First-principles data

With r2SCAN+rVV10, we obtain for Ca4La2SiTe5 in P-3m1, #164 a ΔHf of -1.7 eV/atom.